Simulation summary

Calculations on C₇H₃F₂As in #11 with HSE06+D3(BJ) yield a calculated bandgap energy of 2.97 eV.
Calculations on VRh₈ in #139 (3 GPa) with HSE06 yield a calculated bandgap energy of 0.00 eV.